cubic cobalt monosulfide (CoS) (space group No. 216); rev-vdW-DF2; formation energy from the elements: -0.44 eV/atom [experiment: CoS (β, P63/mmc): formation enthalpy -19.8 kcal/mol (298 K)]
orthorhombic SnGe8C3 (space group No. 25); r²SCAN; lowest q = 0 optical phonon frequency ν_opt (minus sign if imaginary): -658.0 cm^-1
trigonal Ag2Rh3Sb (space group No. 164); PET-OMAD-S (machine-learned potential); lowest q = 0 optical phonon frequency ν_opt (minus sign if imaginary): 81.81 cm^-1
monoclinic Hg2CdMg3Se6 (space group No. 12); GGA-PBEsol; D_calc: 5.260 g/cm^3; average distance from each atom to its closest neighbor: 2.506 Å; a: 7.219 Å; b-axis length: 12.44 Å; unit-cell parameter c: 7.801 Å; β (conventional cell): 107.1 degrees
cubic AuBa2As (space group No. 225); MACE-MPA-0 (machine-learned potential); formation energy from the elements: -0.94 eV/atom
monoclinic In3AlGeO8 (space group No. 8); r2SCAN+rVV10; formation energy from the elements: -2.02 eV/atom
tetragonal TaTiS (space group No. 129); BEEF-vdW; atomic volume: 17.4 Å^3/atom
hexagonal NbSc2B6 (space group No. 191); LDA; formation energy from the elements: -0.99 eV/atom
tetragonal AlNaTe2 (space group No. 122); GGA-PBEsol (remark: without LO-TO splitting); highest-frequency Γ mode without LO–TO splitting: 331 cm^-1
monoclinic Cd2Zn4Te5Se (space group No. 8); Stillinger-Weber (force field); bulk modulus K: 53 GPa
TiIn3 (space group I4/mmm); HSE12s; mean density of states in a window of roughly ±0.2 eV centred on EF: 0.377 states/eV per atom; avg. Fermi velocity vF: 6.175 10⁵ m/s; shear modulus (VRH average): 44.92 GPa; E_VRH: 114.4 GPa; single-crystal elastic constant C11: 137.9 GPa; single-crystal elastic constant C12: 81.81 GPa
tetragonal Ni2WTi3 (space group No. 123); LDA (remark: doubtful: it includes the strain energy of another functional's geometry); formation energy from the elements: -0.26 eV/atom
trigonal Zr2HfBa3O9 (space group No. 164); GGA-PBEsol; low-frequency dielectric constant: 62.8
rhombohedral In5N4 (space group No. 166); HSE06+D3(BJ); formation energy from the elements: 0.18 eV/atom
orthorhombic ordered Cd0.25Hg0.5Zn0.25Te (space group No. 38); HSE06; atomic volume: 33.7 Å^3/atom
Hf2MnRh (space group P4/mmm), -0.8% uniaxial strain along [110]; HSE06; atomic volume: 16.3 Å^3/atom
Be3ZnS3Te (space group R3m); GGA-PBEsol; electron effective mass: 0.35 m_0
tetragonal SrLi4N2 (space group No. 141); PBEsol+D3; theoretical minimum vertical band gap: 1.273 eV
CrAg3S4 (space group P-43m), on the lattice of CrAg3Se4; r²SCAN; net magnetic moment μ: 0.15 μB per atom
TiSiC2 (space group P63mc), on the lattice of HfSiC2; r²SCAN; average distance from each atom to its closest neighbor: 1.983 Å; mean Ti-site bond distance (CN = 4): 2.086 Å
Pt2Mo-type VNi2 (space group Immm); LDA; mean density of states in a window of roughly ±0.2 eV centred on EF: 0.858 states/eV per atom; avg. Fermi velocity vF: 3.494 10⁵ m/s
rhombohedral In2Mg3Se6 (space group No. 146); GGA-PBEsol; hole eff. mass (directional harmonic avg.): 0.489 m_0
tetragonal ordered Ga0.8Al0.2N (space group No. 119); r²SCAN; atomic volume: 11.2 Å^3/atom
tetragonal ordered Mg0.5Zn2.5Y2Mn (space group No. 107); GGA-PBEsol (remark: doubtful: the cell and its end members may not have kept one structure); Mg3Y2Mn–Zn3Y2Mn mixing energy (P4/mmm endmembers as reference): 4.625 meV atom⁻¹